DFT results

With PBEsol, we obtain for Tl4CdHgSi2Te8 in P-42m, #111 a volume of 30.3 Å³/atom.